vdW-DF-C09 run on tetragonal AgH4MoNSe4 (I-4) finished: formation energy = -0.3 eV per atom
GGA-PBEsol run on cubic MgScAuCu (F-43m) finished: formation energy = -0.5 eV per atom